BaLiP (space group P6_3/mmc, No. 194), (10-11) facet, slab: large by the study of adsorption in HSE06 (starting from r2SCAN's structures) → E_ads of CO (HSE06) -0.81 eV
AgCuSiS3 (space group Cc), (010) surface, slab: large by the study of adsorption in HSE06 (starting from r2SCAN's structures) → E_ads of CO (HSE06) -0.33 eV
Cu2LaKSb2S6 (space group Pmn2_1, No. 31), (110) facet, slab: large by the study of adsorption in HSE06 (starting from r2SCAN+rVV10's structures) → E_ads of CO (HSE06) -0.66 eV
PtAlGeIrTe2 (space group P2_1/c, No. 14), (100) facet, slab: large by the study of adsorption in HSE06 (starting from r2SCAN+D4's structures) → E_ads of CO (HSE06) -0.83 eV
Cu2ReBr6 (space group P-3), (0001) surface, slab: large by the study of adsorption in HSE06 (starting from r2SCAN+rVV10's structures) → E_ads of CO (HSE06) -0.46 eV
Ba3Nb2VO9 (space group P63mc), (10-10) surface by the study of adsorption in HSE06 (starting from r2SCAN's structures) → E_ads of CO (HSE06) -1.02 eV
Zr2InCuS6 (space group P2_1/m, No. 11), (001) facet, slab: large by the study of adsorption in HSE06 (starting from r2SCAN+rVV10's structures) → E_ads of CO (HSE06) -0.86 eV
Zn2CuBS4 (space group I-42m, No. 121), (102) facet, slab: large by the study of adsorption in HSE06 (starting from r2SCAN's structures) → E_ads of CO (HSE06) -0.56 eV
PdCl2 (space group Pnnm, No. 58), (110) facet, slab: large by the study of adsorption in HSE06 (starting from r2SCAN's structures) → E_ads of CO (HSE06) -0.02 eV
CuZn2AlS4 (space group P-42m), (001) surface by the study of adsorption in HSE06 (starting from r2SCAN's structures) → E_ads of CO (HSE06) -0.17 eV
CuSi2P3 (space group Cc), (010) surface, slab: large by the study of adsorption in HSE06 (starting from r2SCAN's structures) → E_ads of CO (HSE06) -0.55 eV
BeZn3Te4 (space group I-42m, No. 121), (102) facet, slab: large by the study of adsorption in HSE06 (starting from r2SCAN+rVV10's structures) → E_ads of CO (HSE06) -0.67 eV
sulvanite-type TaCu3S4 (space group P-43m, No. 215), (100) facet, slab: large by the study of adsorption in HSE06 (starting from r2SCAN's structures) → E_ads of CO (HSE06) -1.33 eV
CoSbS (space group Pca21), (010) surface, slab: large by the study of adsorption in HSE06 (starting from r2SCAN+rVV10's structures) → E_ads of CO (HSE06) -1.43 eV
chalcopyrite BeGeP2, (110) facet, slab: large by the study of adsorption in HSE06 (starting from r2SCAN's structures) → E_ads of CO (HSE06) -0.63 eV
PaLi2Br6 (space group P-31m, No. 162), (10-10) facet, slab: large by the study of adsorption in HSE06 (starting from r2SCAN+rVV10's structures) → E_ads of CO (HSE06) -0.25 eV